Simulation summary

crystal	case	functional	remark	E_form (ref. CH4(g), H2O(g), H2(g)) [eV]
CH3CH2O on Ir(111) in the presence of preadsorbed EtCp (1.9 ligands/nm²)	slab cell with a surface area of 1.61 nm²	rev-vdW-DF2	this method missed its lab check on clean surfaces	1.52